diamond cubic Si in Fd-3m, Al on Si's site next to interstitial H, charge 0, atom: Si with 1 H at 1.52 Å and 3 Si at 2.34 Å, 1.5 Å from the defect by r2SCAN ΔSCF (remark: such values missed their lab check; one k-point can split like atoms by about 0.3 eV; the frozen core may make Si's shifts 10 to 20% too large) => initial-state component of the silicon 2p XPS chemical shift, referenced to the defect-free host 0.43 eV, ΔEB(Si 2p) due to final-state effects (vs. the pristine host) 0.07 eV
Si(110)–SiO2 interface, Si atom (bonded to 3 Si at 2.35 to 2.41 Å; 2.1 Å from the defect's centre; 3.0 Å into the Si from the interface) at a Si vacancy (charge -1; spin moment 1 μB; 4.8 Å into the Si from the interface) in a stack by PBEsol ΔSCF on HSE06 geometries (remark: atoms' shifts narrowly missed their lab check; one small model of the interface; the frozen core made Si's shifts 12% too large in test molecules) => initial-state (IS) core-level shift ΔEIS of Si 2p, with the mean binding energy inside the defect-free silicon taken as zero -0.49 eV, final-state contribution to the Si 2p core-level shift relative to the mean line inside defect-free Si -0.35 eV
amorphous HfO2 on amorphous SiO2, Si atom (bonded to 3 O at 1.63 to 1.71 Å and 1 Ti at 2.67 Å; bonded to the added Ti; 1.3 Å into the amorphous SiO2 from the interface) at Ti on Hf's site (charge -3; spin moment 1 μB; at the interface) in a stack by PBEsol ΔSCF on HSE06 geometries (remark: atoms' shifts narrowly missed their lab check; one small model of the interface; includes a wider rearrangement of the stack; atoms move off their sites; the frozen core made Si's shifts 12% too large in test molecules) => Si 2p ΔBE (initial-state part, ref. mean BE inside a-SiO2 without the defect) -1.15 eV, ΔBE(Si 2p), final-state component, w.r.t. avg. BE inside defect-free a-SiO2 -0.79 eV